## magnesium substituted for copper at the (101)[010] symmetrical tilt grain boundary in theta-CuAl2, one solute atom per 0.92 nm²
RPBE results
remark: not checked against measurements; a lower structure of the clean boundary exists
segregation energy at the most stable site, relative to a substitutional site in bulk CuAl2 (negative = favorable segregation): -0.32 eV